## Na3Ca2EuBiSb2 (space group Amm2)
r²SCAN+rVV10 results
5d-projected electron count per Eu site in the occupied bands: 1.4
4f-projected electron count per Eu site in the occupied bands: 7.0
VBM-referenced center of mass of the occupied Eu 4f partial DOS: -0.14 eV
6s-projected electron count per Bi site in the occupied bands: 1.7
VBM-referenced center of mass of the occupied Bi 6s partial DOS: -10.68 eV
6p-projected electron count per Bi site in the occupied bands: 4.6